r2SCAN predicts that intermetallic NbPd2Cu2 (C2/m) has an abs. cross section per particle volume (small sphere in water, 400–700 nm) of 10 μm²/μm³ and an abs. cross section per particle volume (small sphere in water, 700–1350 nm) of 3.5 μm²/μm³. r2SCAN+rVV10 predicts that intermetallic Sr6IrAu (C2/m) has an abs. cross section per particle volume (small sphere in water, 400–700 nm) of 45 μm²/μm³ and an abs. cross section per particle volume (small sphere in water, 700–1350 nm) of 8.5 μm²/μm³. r2SCAN predicts that the calcium cobalt rhodium boride CaCoRhB2 (I-4m2) has an abs. cross section per particle volume (small sphere in water, 400–700 nm) of 18 μm²/μm³ and an abs. cross section per particle volume (small sphere in water, 700–1350 nm) of 9.1 μm²/μm³. r2SCAN predicts that Hf2Zr3Al (Pmc21) has an abs. cross section per particle volume (small sphere in water, 400–700 nm) of 13 μm²/μm³ and an abs. cross section per particle volume (small sphere in water, 700–1350 nm) of 3.7 μm²/μm³. r2SCAN predicts that intermetallic Ti2Sn (Cmcm) has an abs. cross section per particle volume (small sphere in water, 400–700 nm) of 14 μm²/μm³ and an abs. cross section per particle volume (small sphere in water, 700–1350 nm) of 4.5 μm²/μm³. r2SCAN gives the silver bismuth tin selenide Ag3Bi2SnSe6 (C2/m) an abs. cross section per particle volume (small sphere in water, 400–700 nm) of 6.5 μm²/μm³ and an abs. cross section per particle volume (small sphere in water, 700–1350 nm) of 2.5 μm²/μm³. r2SCAN+rVV10 predicts that the gallium zirconium telluride GaZr2Te4 (C2/m) has an abs. cross section per particle volume (small sphere in water, 400–700 nm) of 13 μm²/μm³ and an abs. cross section per particle volume (small sphere in water, 700–1350 nm) of 5.7 μm²/μm³. r2SCAN gives intermetallic CaLaCuAg (F-43m) an abs. cross section per particle volume (small sphere in water, 400–700 nm) of 28 μm²/μm³ and an abs. cross section per particle volume (small sphere in water, 700–1350 nm) of 10 μm²/μm³. r2SCAN predicts that the dysprosium palladium silicide DyPd2Si (Pnma) has an abs. cross section per particle volume (small sphere in water, 400–700 nm) of 17 μm²/μm³ and an abs. cross section per particle volume (small sphere in water, 700–1350 nm) of 4.9 μm²/μm³. r2SCAN gives intermetallic Y4NiAu3 (Pmm2) an abs. cross section per particle volume (small sphere in water, 400–700 nm) of 27 μm²/μm³ and an abs. cross section per particle volume (small sphere in water, 700–1350 nm) of 6.0 μm²/μm³. r2SCAN predicts that Sm4MgRh (F-43m) has an abs. cross section per particle volume (small sphere in water, 400–700 nm) of 16 μm²/μm³ and an abs. cross section per particle volume (small sphere in water, 700–1350 nm) of 5.4 μm²/μm³. r2SCAN predicts that Sc2FeRh5B2 (P4/mbm) has an abs. cross section per particle volume (small sphere in water, 400–700 nm) of 11 μm²/μm³ and an abs. cross section per particle volume (small sphere in water, 700–1350 nm) of 3.8 μm²/μm³. r2SCAN gives the barium iridium tin germanide BaIrSnGe2 (I4mm) an abs. cross section per particle volume (small sphere in water, 400–700 nm) of 19 μm²/μm³ and an abs. cross section per particle volume (small sphere in water, 700–1350 nm) of 4.9 μm²/μm³. r2SCAN predicts that intermetallic Fe2Rh (P4/mmm) has an abs. cross section per particle volume (small sphere in water, 400–700 nm) of 10 μm²/μm³ and an abs. cross section per particle volume (small sphere in water, 700–1350 nm) of 5.1 μm²/μm³. r2SCAN predicts that intermetallic LaRhPt (Imma) has an abs. cross section per particle volume (small sphere in water, 400–700 nm) of 13 μm²/μm³ and an abs. cross section per particle volume (small sphere in water, 700–1350 nm) of 3.1 μm²/μm³. r2SCAN predicts that the palladium copper germanide Pd8CuGe2 (Immm) has an abs. cross section per particle volume (small sphere in water, 400–700 nm) of 18 μm²/μm³ and an abs. cross section per particle volume (small sphere in water, 700–1350 nm) of 4.4 μm²/μm³.